formula  symmetry  case  method  E_vac − EF [eV]
Co5 Ir4(100) slab  I4/mmm  7.7 Å film  optPBE-vdW  4.84
Co2 Si2 Y1(100) slab  I4/mmm  5.7 Å film  SCAN+rVV10  4.24